Compound, System, Theory, Remark, Result
amorphous InGaZnO4 cooled from the melt at 270 K/ps, "O atom (neighbours Zn at 1.98 Å (which has 4 O), Zn at 2.18 Å (4 O), In at 2.21 Å (6 O), In at 2.25 Å (6 O); 1.75 Å from the defect) at an O vacancy holding one H (charge +1; as H on metal; the missing O was bonded to 1 In, 1 Ga and 2 Zn; nearest metals Ga at 1.9 Å, Zn at 2.0 Å, In at 2.1 Å, Zn at 2.6 Å and Ga at 3.5 Å)", DFT-r2SCAN, such values missed their lab check; a learned potential made the glass, NQCC C_Q for ¹⁷O -3.58 MHz; EFG asymmetry parameter η 0.49
Si3N4 in non-crystalline form, "reaction Si-N + NH3 → Si-NH2 + H-N of one molecule with one Si-N bond, for cleavage of one 1.65 Å bond chosen for its low transition- and final-state energies, with attack on Si bound to 4 N and the leaving N bridging 3 Si at 118° and 132° to the cleaved bond", r²SCAN on r²SCAN+rVV10 geometries, not checked against measurements; a learned potential made the glass, initial-state energy (molecule next to the bond) referenced to the free gas and the bare glass -0.39 eV
O at the asymmetric 61.9° grain boundary (1 -5 5)/(-7 -1 1) (Σ17) in bcc Mo, "lowest-energy structure located, 2.82 solutes per nm²", DFT-r2SCAN, not checked against measurements; the solute changed the boundary's structure; a lower structure may exist, "segregation energy from its most stable site in bulk Mo, mean per solute atom (negative if bound) -2.59 eV"
Si(111) surface with each topmost Si atom bonded to one F atom, "etch step (*Si)3SiF + HCl(g) → (*Si)2SiClF + *SiH (HCl breaking the Si-Si back bond), 1.15 nm² supercell", RPBE//r²SCAN+rVV10, not checked against measurements, energy change on adsorption of the intact reactant (negative if bound) 0.09 eV; energy of the product state with respect to the non-interacting reactants 0.59 eV
(101) facet of SiO2 in the α-cristobalite phase capped with 4.9 NH2 per nm², "C atom (in C9H24HfN3; bonded to 2 H, N and C; one of 3 alike) of the adsorbed product of the step N-H* + Hf(NEtMe)4 → N-Hf(NEtMe)3* + HNEtMe, coverage 0.61 × 10¹⁴ cm⁻²", r²SCAN on r²SCAN+rVV10 geometries, "one of several forms of this termination; the surface is metastable, as it has a lower form; the product may have lower forms", "net Bader charge of the carbon atom in the ground state 0.36 e; final-state Bader charge of C, including the core-hole charge -0.74 e; gain in QTAIM electron population of the adsorbate due to the core hole (exaggerates the charge transfer) 0.09; CLS_max − CLS_min for C 1s over like atoms (initial state) 0.19 eV"
aqueous cleavage of the Si-O bond of Si(C2H5)(OH)2-OSiH3 (a cluster model of a low-k film or a silane's monolayer) by F⁻, "extra explicit waters: 3, etchant: 1 M, mechanism: associative", ωB97M-V/SMD//B3LYP-D4, this method missed its lab check; the change with temperature is unreliable, Gibbs free energy barrier at 80 °C (largest rise from the reactants or any preceding minimum) 80.2 kJ mol⁻¹; lg(k/s⁻¹) per bond from Eyring theory at 80 °C and c(etchant) = 1 mol/L 1.0
"fluorinated monoclinic HfO2(-111), with 18.3 F per nm²", surface Hf atom (bonded to 5 F and 3 O; 1.8 Å below the surface's top heavy atom; one of 3 alike), r²SCAN ΔSCF on r²SCAN+rVV10 geometries, "its lab check passed, but had no case like this; the surface is metastable, as it has a lower form; less sure for a transition metal in a compound", "XPS chemical shift of Hf 4f7/2 from the substrate component 0.79 eV; Hf 4f7/2 CLS in the initial-state approximation, relative to the substrate peak 0.33 eV; Hf 4f7/2 core-level shift from the substrate line (final-state part only) 0.46 eV"
amorphous InGaZnO_x (In/Ga/Zn molar ratio 2/2/1), interstitial H (charge -1), DFT-r2SCAN, "not checked against measurements; a learned potential made the glass; without the cell's charged background, about 0.2 eV higher per unit of positive charge; with the core hole its sign may differ; some sites aren't minima in HSE06; some sites include a lasting rearrangement of the glass; most sites probably have a lower form", "initial-state O 1s BE shift (avg. over O within 4 Å of the defect vs. same atoms without it, avg. of 32 sites) -0.11 eV; initial-state O 1s binding energy shift (averaged over O atoms within 4 Å of the defect, relative to the same atoms in the defect-free structure, minimum of 32 sites) -0.27 eV; initial-state chemical shift of the O 1s binding energy (average for neighbouring O atoms up to 4 Å from the defect, relative to their own defect-free values, upper end of the range over 32 sites) 0.16 eV"
two-atom system of uncharged Tc and Cd in free space, "lowest-energy state found, with respect to the isolated atoms", scalar-relativistic PBE0, not checked against measurements, interatomic potential at 2.4 Å 0.053 eV; interatomic potential at 2.6 Å -0.371 eV
reaction RuH2Cl(g) + e⁻ → RuHCl⁻(g) + H(g), -, PBE0-D3(BJ)//ωB97X-D3(BJ), "not checked against measurements; a species has a lower, rearranged form", reaction threshold energy from thermochemistry at 0 K 0.30 eV
"bare, unpassivated (110) RuAl", "surface Ru atom (bonded to H, 6 Al and 4 Ru; level with the adsorbate-free surface's top heavy atom) beside reacted SiH2I2 (split into SiH (on Ru), H (on Ru), I (on Ru) and I (on Al and Ru)), coverage 1.00 × 10¹⁴ cm⁻²", PBEsol ΔSCF on r²SCAN+rVV10 geometries, "its lab check passed, but had no case like this; other products may be lower", XPS chemical shift of Ru 3d5/2 from the substrate component -0.09 eV
am-Ga2O3, "Ga atom (bonded to 4 O; to 5 O without the defect; 3.41 Å from the defect) at an O vacancy (charge 0; the missing O was bonded to 3 Ga; nearest metals Ga at 1.3 Å, Ga at 1.8 Å, Ga at 1.9 Å, Ga at 3.2 Å and Ga at 3.4 Å)", LAK on r²SCAN geometries, "such values missed their lab check; a learned potential made the glass; includes a lasting rearrangement of the glass; the sign means little, as η is near 1", ⁷¹Ga quadrupole coupling C_Q (eQV_zz/h) -20.2 MHz
amorphous InGaZnO_x (In/Ga/Zn molar ratio 1/2/1), "In atom (bonded to 5 O; 3.58 Å from the defect) at an O vacancy holding one H (charge -1; as H on metal; the missing O was bonded to 1 In and 2 Ga; nearest metals Ga at 1.9 Å, In at 2.5 Å, Ga at 2.7 Å, In at 3.0 Å and In at 3.6 Å)", HSE06 on r²SCAN geometries, "such values missed their lab check, which had only other elements; a learned potential made the glass; metals trap two of the electrons, and in HSE06 such forms are almost never as stable as charge +1; includes a lasting rearrangement of the glass", ¹¹⁵In nuclear quadrupole coupling constant (C_Q) -286 MHz
GaN(0001) with 0.75 ML NH2 and 0.25 ML NH3 on the top-layer Ga atoms, "band of the N-H stretch of hydrogen-bonded NH2 bonded to Ga (3 modes per cell), 1.0 nm² supercell", rev-vdW-DF2, not checked against measurements; the slab has an unscreened polarization field, "integrated IR absorption intensity per cell, polarised along the surface normal 0.0 km/mol"
the reaction Rh(CH2CHCH2)2* → Rh(CH2CHCH2)* + CH2CHCH2* on Al/Rh-terminated RhAl(110), -, r²SCAN+rVV10//rev-vdW-DF2, the same calculation in rev-vdW-DF2 missed its lab check, "intrinsic activation energy of the surface step, from the adsorbed reactant 0.77 eV"
Co(0001) (clean surface), "bis(ethylcyclopentadienyl)ruthenium adsorbed on a full inhibitor layer of ethanol (bound by EtOH → C2H5O* + ½ H2; 5.4 per nm²), less one molecule per cell,, 1.47 nm² surface unit cell", optB88-vdW//r²SCAN+rVV10, not checked against measurements; the reference layer relaxed to a lower form, E_ads of the molecule (negative = bound) -0.77 eV